IrCo6Ni in P-6m2, neutral Co vacancy (site 2 of 2), 24-atom cell; optB88-vdW; density of states within about 0.4 eV of the Fermi level: 1.233 states/eV per atom; spin polarisation near the Fermi level: -30.51 %; net spin moment of the cell: 30.37 μB; largest spin moment on one atom: 1.622 μB
HfCrSi in Pnma, vanadium atom occupying a Hf lattice site, 1 out of 8; LDA; density of states within about 0.4 eV of the Fermi level: 0.771 states/eV per atom
Ag2CuSbS4 in I-42m, Te atom occupying a S lattice site, 1 out of 16; r2SCAN+SOC (remark: doubtful: it includes the strain energy of another functional's geometry); substitution energy: 0.58 eV
Pd3Au4Cu in C2/m; r2SCAN+SOC (remark: doubtful: it includes the strain energy of another functional's geometry); formation energy: -0.12 eV/atom
LaCoGe3 in I4mm, In atom occupying a Ge lattice site (5-fold site), 1 out of 15; MACE-MPA-0 (machine-learned potential); substitution energy: 0.85 eV
Sc4AgIn2Ga (10-10) in R-3m, 7.0-Å-thick slab; HSE06; calculated band gap: 0.00 eV
TaWN2 (110) in Cmc21, 8.1-Å-thick slab; BEEF-vdW; density of states within about 0.2 eV of the Fermi level: 0.424 states/eV per atom
AgMnInTe3 in P1, neutral Ag-site vacancy, periodic cell with 36 atoms; HSE06 (remark: doubtful); net spin moment of the cell: 0.000 μB; largest spin moment on one atom: 4.477 μB
Rb3TaS2Se2 in Fmm2; PBEsol; formation energy: -1.17 eV/atom
CsHgInCl6 (11-20) in P312, 13.5-Å-thick slab; HISS (remark: doubtful: it includes the strain energy of another functional's geometry); surface energy: 0.08 J/m2
CaMgCu (10-10) in P-62m, 13.0-Å-thick slab; PBEsol (remark: doubtful); density of states within about 0.2 eV of the Fermi level: 0.648 states/eV per atom
MnCo2Sn in Fm-3m, Zn substituting for Co, 1 in 16; r2SCAN; substitution energy: 0.45 eV
Co3Ni4Al7 in Pm; r2SCAN; lattice constant a: 6.378 Å; lattice constant b: 2.826 Å; lattice constant c: 9.060 Å
NiPtAl in Pnma; TM; density of states within about 0.4 eV of the Fermi level: 0.570 states/eV per atom
BaCaCdAs2 (100) in Cmc21, 6.6-Å-thick slab; r2SCAN; ionization potential: 3.77 eV
Hf3AuN in R-3m, C atom occupying a N lattice site, 1 out of 7; r2SCAN; lattice constant a: 6.211 Å; lattice constant c: 7.613 Å; mean distance from the doped site to its 6 nearest neighbours: 2.199 Å; change in volume per atom: 0.535 %
C15 TaV2 in Fd-3m, Ti atom occupying a vanadium lattice site, 1 out of 16; PBEsol; density of states within about 0.4 eV of the Fermi level: 1.323 states/eV per atom
Ti2NbCN2 (110) in I4mm, 10.7-Å-thick slab; HSE06; calculated band gap: 0.00 eV
BaCuBiTe3 in P21/m, (010) surface, 8.8 Å film; PET-OMat-S+D3(BJ) (machine-learned potential); surface energy: 0.48 J/m2
TiCl2 (titanium dichloride) in R3m, isolated sheet, 1L; TASK; calculated band gap: 1.18 eV
Mg9Si5 in P63/m, Ni substituting for Mg (11-fold site), 1 in 18; LAK; density of states within about 0.4 eV of the Fermi level: 0.231 states/eV per atom
Sn4PtS9Se in P3m1, neutral Sn-site vacancy (site 3 of 4), 45-atom cell, μi = μi(pure element); optPBE-vdW (remark: doubtful: it includes the strain energy of another functional's geometry); formation energy: 2.95 eV
ordered In0.625Ga0.375As in P3m1, neutral As-site vacancy (next to 4 In), 32-atom cell, μi = μi(pure element); HSE06 (remark: doubtful: it includes the strain energy of another functional's geometry); formation energy: 2.56 eV
ordered Mg0.5Cd0.25Zn0.25O in Cmmm; HSE06 (remark: doubtful: it includes the strain energy of another functional's geometry); energy of mixing from Cd3ZnO4 and Mg3ZnO4 in the Cmmm structure: 57.15 meV/atom